First-principles data

r2SCAN+rVV10 predicts that rhombohedral PuLa$_3$Rb$_3$Se$_8$ in R$\bar{3}$m has a mean Bader charge (Rb) of 0.80 e, a mean Bader charge (La) of 1.86 e, a mean Bader charge (Pu) of 1.85 e and a mean Bader charge (Se) of -1.23 e.
DFT (r2SCAN) gives orthorhombic Ba$_6$Si$_2$Sb in Immm a mean Bader charge (Ba) of 0.91 e, a mean Bader charge (Si) of -1.63 e and a mean Bader charge (Sb) of -1.98 e.
DFT (r2SCAN) gives monoclinic CeP$_2$ in Cc a mean Bader charge (Ce) of 1.66 e and a mean Bader charge (P) of -0.83 e.
DFT (r2SCAN) predicts that orthorhombic Sr$_2$BaGe in Cmcm has a mean Bader charge (Ba) of 0.89 e and a mean Bader charge (Ge) of -2.47 e.
DFT (r2SCAN) gives orthorhombic MnLi$_5$N$_4$ in Pmmn a mean Bader charge (Li) of 0.87 e, a mean Bader charge (Mn) of 1.61 e and a mean Bader charge (N) of -1.49 e.
r2SCAN+rVV10 gives BaAu2SiS4 in I222 a mean Bader charge (Ba) of 1.56 e, a mean Bader charge (Au) of 0.09 e, a mean Bader charge (Si) of 2.65 e and a mean Bader charge (S) of -1.10 e.
DFT (r2SCAN) predicts that TaPtCu in Imm2 has a mean Bader charge (Ta) of 1.30 e, a mean Bader charge (Pt) of -1.15 e and a mean Bader charge (Cu) of -0.14 e.
DFT (r2SCAN) predicts that monoclinic Co$_3$Sc$_2$Ge$_5$ in C2/c has a mean Bader charge (Sc) of 1.58 e, a mean Bader charge (Co) of -0.44 e and a mean Bader charge (Ge) of -0.37 e.
DFT (r2SCAN) predicts that monoclinic AlV$_2$Ti$_2$ in C2/m has a mean Bader charge (Ti) of 0.74 e, a mean Bader charge (V) of -0.30 e and a mean Bader charge (Al) of -0.90 e.
DFT (r2SCAN) predicts that trigonal PtKCsF$_6$ in P$\bar{3}$1c has a mean Bader charge (Cs) of 0.96 e, a mean Bader charge (K) of 0.91 e, a mean Bader charge (Pt) of 2.02 e and a mean Bader charge (F) of -0.65 e.
DFT (r2SCAN) gives monoclinic AuPt$_8$B$_5$ in C2/m a mean Bader charge (Pt) of -0.27 e, a mean Bader charge (Au) of -0.10 e and a mean Bader charge (B) of 0.45 e.
DFT (r2SCAN) predicts that tetragonal Zn$_4$Cu$_8$La in I4/mmm has a mean Bader charge (La) of 1.51 e, a mean Bader charge (Cu) of -0.18 e and a mean Bader charge (Zn) of -0.02 e.